DFT results

Within DFT-PBEsol, Zn$_2$Cd$_2$S$_2$TeSe (space group Fmm2, #42) (superlattice with a 1 + 1 repeat) is found to have an average nearest-neighbor distance around Zn (CN = 4) of 2.449 Å.
ZnSiS$_3$ (space group Cc, #9) was studied in DFT-PBEsol, where its average nearest-neighbor distance around Zn (CN = 4) equals 2.336 Å.
ZnCdSeTe (space group Pmm2) (1 + 1 superlattice) was studied in DFT-PBEsol, where its average nearest-neighbor distance around Zn (CN = 4) equals 2.552 Å.
Within DFT-PBE, Mg2Zn2S2SeTe (space group Pm) (1 + 1 superlattice) is found to have an average nearest-neighbor distance around Zn (CN = 4) of 2.497 Å and an average nearest-neighbor distance around Mg (CN = 4) of 2.568 Å.
ordered ZnS$_{0.75}$Se$_{0.25}$ (space group Cm, #8) was studied in DFT-r2SCAN, where its average nearest-neighbor distance around Zn (CN = 4) equals 2.363 Å.